Formula & Symmetry & System & Theory & Remark & Result \\
\hline
TiAl & P4/mmm & S migration by the interstitial mechanism, in the fastest direction, along [001] & r²SCAN+rVV10 + harmonic transition-state theory on rescaled r²SCAN geometries and vibrations & not checked against measurements; run without spin, though r2SCAN would give the crystal moments; most of the impurity would be trapped at vacancies, so a measured diffusivity would be lower & log10 of the diffusivity in m²/s (100 °C) -32.2; log10 of the diffusivity in m²/s (400 °C) -20.2; log10 of the diffusivity in m²/s (800 °C) -14.7; activation energy of diffusion (Arrhenius slope at 400 °C) 2.00 eV; log10 of the diffusion prefactor D0 in m²/s (400 °C) -5.3 \\
adlayer of N(CH$_3$)$_2$ on the Al termination of Al$_3$Ta(110) & - & 1.4 nm² cell & rev-vdW-DF2 & - & work function (0.7 per nm²) 3.75 eV; mean Bader charge per adsorbate (0.7 per nm²) -0.92 e; work function (1.4 per nm²) 3.53 eV; mean Bader charge per adsorbate (1.4 per nm²) -0.94 e; work function (2.2 per nm²) 3.36 eV; mean Bader charge per adsorbate (2.2 per nm²) -0.94 e \\
amorphous ternary oxide containing indium and gallium in a mole ratio of 2 to 1 & - & Ga atom (neighbours O at 1.77, 1.83, 1.87 and 1.91 Å; nearest metal In at 2.65 Å; 2.71 Å from the defect) at an O vacancy (charge +2; the missing O was bonded to 2 In and 2 Ga; nearest metals Ga at 2.2 Å, In at 2.6 Å, In at 2.7 Å, Ga at 2.7 Å and Ga at 3.4 Å) & HSE06 on r²SCAN geometries & such values missed their lab check; a learned potential made the glass & quadrupole coupling C_Q of ⁷¹Ga -27.9 MHz; field-gradient asymmetry η 0.47 \\
the gas-phase dissociation SnF(OH)3⁺ → Sn(OH)3⁺ + F & - & - & ωB97M-V//ωB97X-D3(BJ) & not checked against measurements & dissociation energy at 0 K 1.78 eV \\
Sc substituting for Al paired with O substituting for N at the 180° domain wall on (21$\bar{3}$0) in wurtzite AlN & - & an IDB* with a kink every 2½ cells, whose step moves those kinks, charge +1, defect at (0.333, 0.667, 0) and (-0.333, 0.333, 0) of the non-polar parent's cell, one defect per 123 Å² of wall & HSE06 on r²SCAN+rVV10 geometries & not checked against measurements & barrier for the same area of wall without the defect 1.497 eV \\
2D NbOI$_2$ (monolayer, NbOI$_2$ prototype) & - & at -4% biaxial strain, relaxed from a polar start & DFT (PBEsol) & the same calculation in r2SCAN+rVV10 missed its lab check; it has no polar well & polar displacement of the metals along the metal-oxygen chain axis 0.000 Å \\
the reaction MoF5* + BH2* → MoF4* + BH2F* on Mo(110) precovered with 23.2 B per nm² & - & 1.12 nm² cell & harmonic transition-state theory on rev-vdW-DF2 & this method missed its lab check on clean surfaces' barriers; an adsorbed state may be short-lived; a ligand has nearly left the adsorbed molecule; a bond is so stretched that an adsorbate may be little more than its pieces; the barrier may be too low, as DFT didn't follow the whole path; only an estimate, as no saddle converged; further bonds break past the saddle & log10 of the backward rate constant in s⁻¹ (300 °C, per site at unit coverages) -5.6 \\
two-atom system of uncharged Sr and Hg in free space & - & lowest electronic state found, head-on collision, by centre-of-mass energy & scalar-relativistic PBE0 & not checked against measurements & distance of closest approach (at 1000 eV) 0.724 Å; distance of closest approach (at 3000 eV) 0.526 Å \\
amorphous In-Ga-Zn oxide (In:Ga:Zn = 1:1:2) & - & O atom (neighbours Zn at 1.91 Å (which has 4 O), Zn at 1.93 Å (4 O), In at 2.09 Å (6 O)), defect-free, quenched sample 3, 1 eV broadening, energy scale calibrated to ZnO's measured peak & r²SCAN with half a core hole & such values missed their lab check; a learned potential made the glass & onset of the O K-edge absorption (where the cross-section reaches 0.25 Mb) 531.66 eV; centroid of the O K-edge absorption (over 528 to 548 eV) 538.30 eV; peak energy of the O K-edge absorption (1st of 3 peaks) 534.9 eV; peak energy of the O K-edge absorption (2nd of 3 peaks) 537.0 eV; peak energy of the O K-edge absorption (3rd of 3 peaks) 539.8 eV \\
a-Al$_2$O$_3$ with an OH site density of 7.2 sites/nm² & - & reaction [CH3S]* + Mo(CO)6 → [CH3S]Mo(CO)5* + CO at a full inhibitor layer of methanethiol (bound by MeSH + OH* → CH3S* + H2O; 4.5 per nm²), 1.11 nm² cell & HSE06-D3(BJ)//r²SCAN+rVV10 & not checked against measurements; one patch of a glass that a learned potential made; the slab has a lower form & transition-state energy (relative to the separated reactants) 0.50 eV; activation barrier (from the adsorbed state) 1.29 eV; reaction energy (from the separated reactants to the adsorbed products) 0.12 eV; reaction energy (from the separated reactants to the separated products) 0.13 eV \\
amorphous phase of In-Ga-Zn-O with 1:4:1 cation stoichiometry & - & In atom (bonded to 5 O; 2.01 Å from the defect) at an O vacancy (charge 0; the missing O was bonded to 1 In and 2 Ga; nearest metals Ga at 1.6 Å, Ga at 1.7 Å, In at 2.0 Å, Ga at 3.0 Å and Ga at 3.3 Å) & LAK on r²SCAN geometries & such values missed their lab check, which had only other elements; a learned potential made the glass; the sign means little, as η is near 1 & quadrupole coupling C_Q of ¹¹⁵In -174 MHz \\
polar Pca2₁ ZrO$_2$ with cation-site fractions of 6.25% Y and 6.25% Ta & - & (001) film at +2% biaxial strain, one quasi-random Zr28Y2Ta2O64 cell & r²SCAN+rVV10 & not checked against measurements & mean static permittivity (at fixed strain) 28.2; static permittivity normal to the film (at fixed strain) 29.7; mean optical permittivity 5.03; static permittivity along the long axis a (at fixed strain) 22.6; static permittivity along b (at fixed strain) 32.5; static permittivity along the polar axis c (at fixed strain) 29.7 \\